Calculated properties

Formula & Space group & System & Functional & Shortest K–N bond length, q = 0 [angstrom] & Potassium displacement from the lattice site in the 0 charge state [angstrom] \\
\hline
InAl$_7$N$_8$ & Cm & K substituting for Al ($\mathrm{K_{Al}}$), ordered-alloy cell, site 2a, N coordination number 4, mean interatomic distance to these N atoms 1.91 Å & HSE06 & 2.38 & 0.15 \\